{"compound": "Lu3Al5O12", "space_group": "Ia-3d", "system": "element: O, temperature: 1500, vacancies: 2", "method": "PET-MAD corrected by r2SCAN, by classical dynamics", "log10 of O's tracer diffusion coefficient (or its upper limit) at 1500 K with 2% of its sites empty, in dynamics under a potential corrected by DFT [cm²/s]": -7.12, "log10 of O's ionic conductivity (or its upper limit) at 1500 K with 2% of its sites empty, in dynamics under a potential corrected by DFT [S/cm]": -1.66, "activation energy of O's diffusion with 2% of its sites empty, in dynamics under a potential corrected by DFT [eV]": 0.80}